First-principles data

r2SCAN meta-GGA gives CuInSn(101) (P4_2/mmc, #131) (t_film = 3.6 Å) a mean distance to the nearest neighbour of 2.686 Å, a distance between the film's outermost nuclei of 1.754 Å and a shortest distance between two atoms of 2.660 Å.
DFT (PBEsol) gives LiSeAsS(010) (Cm, #8) (t_film = 13.2 Å) a mean distance to the nearest neighbour of 2.356 Å, a distance between the film's outermost nuclei of 10.60 Å and a shortest distance between two atoms of 2.179 Å.
r2SCAN meta-GGA predicts that the (111) surface of L12 Ni3Ge (Pm-3m) (10.2 Å film) has a mean distance to the nearest neighbour of 2.473 Å, a distance between the film's outermost nuclei of 8.296 Å and a shortest distance between two atoms of 2.461 Å.
r2SCAN meta-GGA predicts that PdAuIn2(10-10) (P-3m1, #164) (t_film = 10.9 Å) has a mean distance to the nearest neighbour of 2.709 Å, a distance between the film's outermost nuclei of 9.244 Å and a shortest distance between two atoms of 2.665 Å.
r2SCAN meta-GGA predicts that LiSnBr3(010) (P2_1/m, #11) (t_film = 4.3 Å) has a mean distance to the nearest neighbour of 2.563 Å, a distance between the film's outermost nuclei of 1.903 Å and a shortest distance between two atoms of 2.501 Å.
HSE06 hybrid DFT predicts that Fr2Na3Br5(010) (C2/m, #12) (t_film = 9.3 Å) has a mean distance to the nearest neighbour of 2.976 Å, a distance between the film's outermost nuclei of 7.681 Å and a shortest distance between two atoms of 2.763 Å.
r2SCAN meta-GGA gives the (100) surface of V2In (I4/mmm) (4.7 Å film) a mean distance to the nearest neighbour of 2.476 Å, a distance between the film's outermost nuclei of 3.811 Å and a shortest distance between two atoms of 2.268 Å.
HSE06 hybrid DFT predicts that Sr2TiPtO6(100) (I4/m, #87) (t_film = 8.2 Å) has a mean distance to the nearest neighbour of 2.012 Å, a distance between the film's outermost nuclei of 7.809 Å and a shortest distance between two atoms of 1.734 Å.
DFT (PBEsol) gives a (101) slab of Ta3B2 (≈9 Å thick, Ta → Nb substitution at the outermost Ta sites) a mean distance to the nearest neighbour of 2.175 Å, a height between the outermost atoms of 7.911 Å and a distance from a replaced site to the nearest atom of the rest of the film of 2.300 Å.
r2SCAN meta-GGA gives CaScSe2(10-10) (R-3m, #166) (t_film = 4.5 Å) a mean distance to the nearest neighbour of 2.769 Å, a distance between the film's outermost nuclei of 3.471 Å and a shortest distance between two atoms of 2.663 Å.
DFT (PBEsol) gives a (100) film of GaSb (about 14 Å thick, with P for the outermost Sb) a mean distance to the nearest neighbour of 2.628 Å, a height between the outermost atoms of 9.946 Å and a distance from a replaced site to the nearest atom of the rest of the film of 2.443 Å.
HSE06 hybrid DFT gives RbAgC2(110) (P4/mmm, #123) (t_film = 9.5 Å) a mean distance to the nearest neighbour of 1.935 Å, a distance between the film's outermost nuclei of 6.432 Å and a shortest distance between two atoms of 1.237 Å.
r2SCAN meta-GGA predicts that the (110) surface of NbW5Mo4 (P4/mmm) (4.5 Å film) has a mean distance to the nearest neighbour of 2.563 Å, a distance between the film's outermost nuclei of 2.352 Å and a shortest distance between two atoms of 2.534 Å.
r2SCAN meta-GGA predicts that Zr3Fe2Ir(110) (P4/mmm, #123) (t_film = 6.8 Å) has a mean distance to the nearest neighbour of 2.735 Å, a distance between the film's outermost nuclei of 4.774 Å and a shortest distance between two atoms of 2.670 Å.
DFT (PBEsol) predicts that Cs3Bi2Cl9(10-11) (P321, #150) (t_film = 10.8 Å) has a mean distance to the nearest neighbour of 2.814 Å, a distance between the film's outermost nuclei of 9.978 Å and a shortest distance between two atoms of 2.505 Å.
r2SCAN meta-GGA predicts that the (010) surface of Pd3AgTe (P21/m) (7.1 Å film) has a mean distance to the nearest neighbour of 2.652 Å, a distance between the film's outermost nuclei of 5.344 Å and a shortest distance between two atoms of 2.536 Å.
DFT (PBEsol) predicts that a (100) slab of Na4InBr5 (roughly 14 Å in thickness, a {310} face of the cubic parent, outermost sodium substituted with silver) has a mean distance to the nearest neighbour of 2.861 Å, a height between the outermost atoms of 12.85 Å and a distance from a replaced site to the nearest atom of the rest of the film of 2.593 Å.
r2SCAN meta-GGA gives Zr3Fe2Rh(110) (P4/mmm, #123) (t_film = 9.0 Å) a mean distance to the nearest neighbour of 2.706 Å, a distance between the film's outermost nuclei of 7.014 Å and a shortest distance between two atoms of 2.647 Å.
r2SCAN+D3(BJ) gives a sheet of ZrS2Br2 (P-1) (2 layers) a mean distance to the nearest neighbour of 2.428 Å, a height between the outermost atoms of 10.46 Å and a mean spacing of the layers of 6.497 Å.
HSE06 hybrid DFT gives the (100) surface of La2TaN3O (Immm) (7.9 Å film) a mean distance to the nearest neighbour of 2.134 Å, a distance between the film's outermost nuclei of 6.427 Å and a shortest distance between two atoms of 1.963 Å.
r2SCAN meta-GGA predicts that the (001) surface of TaNiB (Cmcm) (4.6 Å film) has a mean distance to the nearest neighbour of 2.105 Å, a distance between the film's outermost nuclei of 2.977 Å and a shortest distance between two atoms of 1.759 Å.
r2SCAN meta-GGA gives Zr4FeGa(110) (P4/mcc, #124) (t_film = 9.1 Å) a mean distance to the nearest neighbour of 2.660 Å, a distance between the film's outermost nuclei of 8.360 Å and a shortest distance between two atoms of 2.402 Å.
DFT (PBEsol) predicts that FeAuSb4(010) (P2_1/c, #14) (t_film = 12.8 Å) has a mean distance to the nearest neighbour of 2.531 Å, a distance between the film's outermost nuclei of 10.60 Å and a shortest distance between two atoms of 2.416 Å.
DFT (PBEsol) gives a (110) slab of Co2ZnSi (thickness ≈ 11 Å, indices referred to the ordered cell, Ni substituted for the outermost Co) a mean distance to the nearest neighbour of 2.352 Å, a height between the outermost atoms of 9.778 Å and a distance from a replaced site to the nearest atom of the rest of the film of 2.273 Å.